Calculated properties

hafnium silicate (I4<sub>1</sub>/amd, tetragonal), N-H pair (N<sub>O</sub>–H<sub>i</sub>), charge +1, spin 1/2, about C1 symmetry, nucleus: O with 1 Si at 1.64 Å and 2 Hf at 2.12 to 2.31 Å, 2.77 Å from the atom with the most spin by r2SCAN on HSE06 geometries (remark: this charge is never the stable one; in a test radical the isotropic part was over 25% off the all-electron value) → isotropic ¹⁷O hyperfine coupling a -7.40 MHz, axial ¹⁷O hyperfine coupling b (A∥ = a + 2b) -5.38 MHz
amorphous AlOF, reaction Al(C2H5)* + F* + Zn(C2H5)2(g) → Al(C2H5)2* + ZnF(C2H5)(g) at a top Al atom (originally bonded to 4 F and 2 O), in a rebuilt form of the surface, 1.39 nm² cell by r2SCAN+rVV10 (remark: not checked against measurements; a state may be metastable; one site of one small amorphous model) → reaction energy of the ligand's uptake 1.73 eV
bare Cu2O(111), reaction Cu(HCOO)* + H* (on O) → Cu vacancy holding 1 H + Cu(HCOO)(g) at a top Cu atom (originally bonded to 1 O), 1.24 nm² cell by r2SCAN+rVV10 (remark: not checked against measurements; its electronic state is in doubt) → desorption energy of the etch product 3.94 eV
cubic diamond (carbon), substitutional Cu (Cu<sub>C</sub>), neutral, 3 unpaired electrons, 1e20 defects/cm³ by r2SCAN + T-matrix and Boltzmann transport (remark: this method missed its lab check; leaves out scattering by the defect's spin or reorientation) → lattice thermal conductivity at 300 K (with only the defect's mass change) 637 W/(m K), lattice thermal conductivity at 300 K (with only the defect's force-constant change) 881 W/(m K)
an O vacancy near the interface of amorphous Al2O3 on amorphous InGaZn4O7, 2.2 Å into the amorphous InGaZn4O7 from interface 1, total charge 0, reaction: the O vacancy + H2 → 2 H on its cations by RPBE (remark: one path at one site in one model; not checked against measurements) → energy of the final state relative to the neutral site alone and H2 in the gas 0.67 eV
monoclinic hafnium oxide, interstitial Mo atom (Mo<sub>i</sub>), net spin 1 μB at charge -3 and 0 μB at charge -4 by HISS (remark: one charge is never the lowest (negative U); this method missed its lab check) → transition level above valence band (-3/-4) 6.38 eV, transition level below conduction band (-3/-4) 0.20 eV
ZrO<sub>2</sub> in the polar orthorhombic Pca2_1 structure with Al replacing 12.5% and Ti replacing 6.25% of the cations, charge-balanced by vacancies on 3.12% of the O sites, stress-free, one quasi-random Zr26Al4Ti2O62 cell, uniform polarization reversal with the polar and spacer layers swapping roles by DFT-r2SCAN (remark: not checked against measurements) → switching barrier 21.5 meV per formula unit, energy of the reversed state relative to the start, with the dopants left in place 4.0 meV per formula unit, spontaneous polarization (half the charge switched along c) 37.3 μC/cm²
the reaction Al(CH3)I* → Al(CH3)* + I* on Al/Sc-terminated Al3Sc(111) by rev-vdW-DF2 → Al-I distance in the transition state (breaking bond) 3.12 Å, magnitude of the transition state's imaginary frequency (rigid slab) 63 cm-1, net Bader charge on the adsorbate in the transition state -0.52 e, zero-point correction to the forward barrier -0.01 eV
Al + Rb system (two neutral atoms in free space), lowest electronic state found, head-on collision, by centre-of-mass energy by scalar-relativistic MP2 (remark: not checked against measurements) → distance of closest approach (at 1 eV) 2.406 Å, distance of closest approach (at 3 eV) 2.081 Å, distance of closest approach (at 10 eV) 1.681 Å, distance of closest approach (at 30 eV) 1.353 Å, distance of closest approach (at 100 eV) 1.014 Å, distance of closest approach (at 300 eV) 0.729 Å
single Cu adatom on free-standing monolayer h-BN with one B monovacancy under 6% biaxial tensile strain, at the transition state for passing through by r2SCAN+rVV10 → distance from the sheet's mid-plane 0.00 Å, Bader charge of Cu 1.03 e, Hirshfeld moment of Cu 0.81 μB, net spin moment 2 μB, shortest Cu-N distance 1.83 Å, deformation energy of the sheet 0.24 eV
first transition state in the aqueous cleavage of the Si-O bond of Si(OH)F2-OSiH3 (a cluster model of SiO2) by acid hydrolysis with H3O⁺, 3 further explicit waters, etchant at 1 mol/L, associative path; at this point: Si-O forms by B3LYP-D4/C-PCM → Si-O distance (bond to the leaving group) 1.606 Å, magnitude of the imaginary frequency 156 cm-1, Si-O distance (forming bond) 2.261 Å, angle between the forming bond and the bond to the leaving group 84 degrees
wurtzite zinc oxide, substitutional P on the Zn site (P<sub>Zn</sub>), charge +3, atom: Zn with 4 O at 1.92 to 2.26 Å, 3.3 Å from the defect by PBEsol ΔSCF on r2SCAN geometries (remark: such values missed their lab check, which had only other elements) → core-level Zn 2p binding-energy shift (relative to the perfect crystal) 1.53 eV
the gas-phase reaction Si2H6 + NH3 → SiH2(SiH3)(NH2) + H2 by r2SCAN-D4//PBE0-D3(BJ) → reaction enthalpy at 298 K -27.3 kJ/mol
(100)-oriented Si (2×1 reconstruction, starting termination of one H per dimer atom, subsequent HCl uptake of 2.5 nm⁻²), recoil ejection of SiHCl2 from the surface, kick along the outward normal to the group SiHCl2 as a whole, which has 1 Si-Si bond to the surface and whose Si lies 1.08 Å below the highest atom, 1.18 nm² cell at 0 K, one trajectory after a recoil of 4.356 eV by r2SCAN molecular dynamics → kinetic energy of the SiHCl2 along the normal (at 18.39 fs) 3.69 eV, kinetic energy of the SiHCl2 along the normal (at 38.19 fs) 2.70 eV, kinetic energy of the SiHCl2 along the normal (at 62.39 fs) 1.73 eV, kinetic energy of the SiHCl2 along the normal (at 95.39 fs) 0.84 eV, kinetic energy of the SiHCl2 along the normal (at 152.59 fs) 0.18 eV
α-quartz silica (P3<sub>2</sub>21, trigonal), substitutional Ir on the Si site (Ir<sub>Si</sub>), charge 0, spin 3/2, about C1 symmetry, nucleus: Si with 4 O at 1.61 to 1.62 Å, 3.18 Å from the atom with the most spin by r2SCAN on HSE06 geometries (remark: the isotropic part lacks core polarization) → isotropic ²⁹Si hyperfine coupling a -3.27 MHz, axial ²⁹Si hyperfine coupling b (A∥ = a + 2b) -0.78 MHz
tetragonal polymorph of HfO<sub>2</sub> (P42/nmc) with silicon replacing 6.25% of the host cations, clamped to the polar phase's (111) plane at +1% biaxial strain, in its own lowest orientation, one quasi-random Hf30Si2O64 cell by DFT (LDA) (remark: not checked against measurements; the tetragonal cell is distorted, and is tetragonal only on average) → computed band gap (counting any defect levels) 4.47 eV
amorphous In-Zn-O with In:Zn = 1:2, O atom (of a hydroxyl; neighbours Zn at 1.98 Å (which has 4 O), Zn at 2.12 Å (4 O), In at 2.57 Å (6 O); H at 0.973 Å; 0.97 Å from the defect) at interstitial H (charge -1; as a hydroxyl; nearest metals Zn at 2.5 Å, Zn at 2.5 Å, Zn at 2.7 Å, In at 2.9 Å and Zn at 3.1 Å) by DFT-r2SCAN (remark: such values missed their lab check; a learned potential made the glass; it may ionize in a larger cell; metals trap two of the electrons, and in HSE06 such forms are almost never as stable as charge +1; includes a lasting rearrangement of the glass) → quadrupole coupling C_Q of ¹⁷O -6.12 MHz, field-gradient asymmetry η 0.54
aluminum nitride (P6<sub>3</sub>mc, hexagonal), wurtzite structure, under a constant hydrostatic pressure of 4 GPa, in shear on (0001) along [1-100], other stresses relaxed, stress and strain counted from the hydrostatic state by HSE06 on r2SCAN geometries (remark: not checked against measurements) → ideal shear strength (estimated at r2SCAN's peak strain) 21.0 GPa
short-circuited Pt(001)/PbZr<sub>0.5</sub>Ti<sub>0.5</sub>O<sub>3</sub>(001)/Pt(001) capacitor with a tetragonal P4mm film, 17 cation planes thick, ending in (Zr,Ti)O2, ordered alloy, fcc Pt strained to fit the film, abrupt single-domain model, planes counted from the interface that the polarization points away from by r2SCAN+rVV10 (remark: not checked against measurements) → out-of-plane polar cation-anion offset in cation plane 13 0.35 Å, out-of-plane polar cation-anion offset in cation plane 14 0.46 Å, out-of-plane polar cation-anion offset in cation plane 15 0.35 Å, out-of-plane polar cation-anion offset in cation plane 16 0.41 Å, out-of-plane polar cation-anion offset in cation plane 17 0.44 Å
bare W(110), bis(tert-butylimido)bis(dimethylamido)molybdenum adsorbed on a full inhibitor layer of 3-hexyne (bound by hexyne → C6H9* + ½ H2; 3.4 per nm²), 1.48 nm² cell, gas at 10 Pa by transition-state theory on r2SCAN+rVV10 (remark: not checked against measurements; with estimated vibrations) → log10 of the equilibrium fractional coverage by the intact molecule, ignoring reactions (250 °C) -8.5
atomic Cl adsorbed on bare Cu(100), coverage 0.99 per nm² by r2SCAN+rVV10 (remark: this method missed its lab check) → adsorption energy (negative if bound) -3.86 eV, adsorption energy (against half a free Cl2 molecule) -2.55 eV
amorphous In<sub>2</sub>O<sub>3</sub>, O atom (bonded to 4 In at 2.17 to 2.22 Å), defect-free, quenched sample 4 by LAK on r2SCAN geometries (remark: such values missed their lab check; a learned potential made the glass) → quadrupole coupling C_Q of ¹⁷O -1.97 MHz
a-Si<sub>3</sub>N<sub>4</sub> slab terminated by NH<sub>2</sub> (4.3 nm⁻²) and NH (4.3 nm⁻²), reaction [CH3O3S]* + HfCl4 → Cl* + [CH3O3S]HfCl3 at a full inhibitor layer of methanesulfonic acid (bound by MeSO3H + NH2* → CH3SO3* + NH3; 3.4 per nm²), 1.16 nm² cell by optB88-vdW//r2SCAN+rVV10 (remark: not checked against measurements; its edge-sharing tetrahedra may be unusually reactive; one patch of a glass that a learned potential made; the slab has a lower form) → reaction energy (from the separated reactants to the adsorbed products) -0.58 eV, reaction energy (from the separated reactants to the separated products) 0.52 eV
magnesium oxide (Fm-3m, cubic), substitutional C on the O site (C<sub>O</sub>), charge +3, spin 1/2, about Cs symmetry, nucleus: Mg with 6 O at 1.99 to 2.15 Å and 1 C at 2.40 Å, 2.4 Å from the atom with the most spin by r2SCAN on HSE06 geometries (remark: this charge is never the stable one; the isotropic part lacks core polarization) → isotropic ²⁵Mg hyperfine coupling a -1.16 MHz, axial ²⁵Mg hyperfine coupling b (A∥ = a + 2b) -0.23 MHz